DFT results

We ran DFT (r2SCAN) on intermetallic PtCu₃Ga₄Al₄ [P4̄3m, No. 215] and found that its total magnetic moment per atom is 0.0 Bohr magnetons per atom. When Co3Al2Ge2 [R-3m] is calculated with DFT (r2SCAN), the total magnetic moment per atom is 0.0 Bohr magnetons per atom. We ran hybrid DFT (HSE06) on B₆Cs₄Sb₁₁ [F23, No. 196] and found that its total magnetic moment per atom is 0.0 Bohr magnetons per atom. When Na6Cd9TiSn2O18 [C2] is calculated with hybrid DFT (HSE06), the total magnetic moment per atom is 0.0 Bohr magnetons per atom. We ran DFT (r2SCAN) on the tantalum beryllium boride TaBeB [P6̄m2, No. 187] and found that its total magnetic moment per atom is 0.0 Bohr magnetons per atom. We ran hybrid DFT (HSE06) on the magnesium beryllium sulfide MgBe₂S₃ [P3m1, No. 156] and found that its total magnetic moment per atom is 0.0 Bohr magnetons per atom. When CaF₂S₄Sb₂Sr [P2₁, No. 4] is calculated with r²SCAN+rVV10, the total magnetic moment per atom is 0.0 Bohr magnetons per atom. We ran r²SCAN+U on the copper thorium oxide Cu₆ThO₈ [Fm3̄m, No. 225] and found that its total magnetic moment per atom is 0.0 Bohr magnetons per atom. We ran r²SCAN+rVV10 on Ga₂HgSe₂Si₆ [R3̄m, No. 166] and found that its total magnetic moment per atom is 0.0 Bohr magnetons per atom. When intermetallic PdCu₃Be₄ [I4/mmm, No. 139] is calculated with revTPSS, the total magnetic moment per atom is 0.0 Bohr magnetons per atom. When the zinc gallium tin nitride ZnGa₂SnN₄ [I4̄, No. 82] is calculated with hybrid DFT (HSE06), the total magnetic moment per atom is 0.0 Bohr magnetons per atom. When MgCdIn2 [P4/mmm] is calculated with r²SCAN+rVV10, the total magnetic moment per atom is 0.0 Bohr magnetons per atom. When Cu2ZnGeSe4 [I-4] is calculated with DFT (r2SCAN), the total magnetic moment per atom is 0.0 Bohr magnetons per atom. When IrMo2O6 [P42/mnm] is calculated with SCAN (remark: the magnetic order is undecided), the total magnetic moment per atom is 0.1 Bohr magnetons per atom. When the lanthanum vanadium oxide La₂VO₅ [Pnma, No. 62] is calculated with r²SCAN+U (remark: the magnetic order is undecided), the total magnetic moment per atom is 0.0 Bohr magnetons per atom. When the zirconium silicide ZrSi₂ [P4₂/nmc, No. 137] is calculated with DFT (r2SCAN), the total magnetic moment per atom is 0.0 Bohr magnetons per atom.